DFT results

Task: estimate the r2SCAN+D3(BJ) result for monoclinic Mg2Cd4S3Se3 in P2/m (remark: doubtful: it includes the strain energy of another functional's geometry).
Answer: formation enthalpy -1.00 eV atom⁻¹

Q: What does LDA give for tetragonal Y2SbTe in P4/mmm?
A: The formation enthalpy is -1.40 eV atom⁻¹.

Task: estimate the SOGGA result for monoclinic CsSnF2Br in Cm.
Answer: formation enthalpy -2.08 eV atom⁻¹

Task: estimate the PET-OMAD-S (machine-learned potential) result for rhombohedral ordered In0.25Al0.75P0.75Sb0.25 in R3m.
Answer: formation enthalpy -0.31 eV atom⁻¹

Q: What does PBEsol give for rhombohedral ScInC in R-3m?
A: The formation enthalpy is 0.10 eV atom⁻¹.

Q: What does LDA give for TaAl3 in P63/mmc (remark: doubtful: it includes the strain energy of another functional's geometry)?
A: The formation enthalpy is -0.15 eV atom⁻¹.
Experimentally, TaAl3 (I4/mmm) has a formation enthalpy of -26.1 kcal/mol (298 K).

Q: What does r²SCAN give for tetragonal Pb3GeTe8 in P422?
A: The formation enthalpy is -0.16 eV atom⁻¹.

Q: What does PET-MAD-S 1.6 (machine-learned potential) give for cubic W6SiAs in Pm-3?
A: The formation enthalpy is 0.13 eV atom⁻¹.

Q: What does AM05 give for Cs4Sn4Br5Cl7 in Pm?
A: The formation enthalpy is -1.33 eV atom⁻¹.

Q: What does rVV10 give for triclinic Sn3PtS4Se2Te2 in P1?
A: The formation enthalpy is -0.35 eV atom⁻¹.

Q: What does PBEsol give for trigonal ordered Mg0.125Zn0.875S0.5Se0.5 in P3m1?
A: The formation enthalpy is -0.79 eV atom⁻¹.

Task: estimate the RPA@r2SCAN result for tetragonal Cu2GaBS4 in I-4.
Answer: formation enthalpy -0.68 eV atom⁻¹

Task: estimate the rMS-RPBEl result for rhombohedral CdAt2 in R-3m (remark: doubtful: it includes the strain energy of another functional's geometry).
Answer: formation enthalpy -0.70 eV atom⁻¹

Task: estimate the PET-MAD-S 1.6 (machine-learned potential) result for rhombohedral ZnZrF6 in R-3.
Answer: formation enthalpy -3.51 eV atom⁻¹

Q: What does BEEF-vdW give for MgZn2SSe2 in I-4m2?
A: The formation enthalpy is -0.94 eV atom⁻¹.

Q: What does TM give for rhombohedral Ir2CuAl4 in R-3m (remark: doubtful: it includes the strain energy of another functional's geometry)?
A: The formation enthalpy is -0.62 eV atom⁻¹.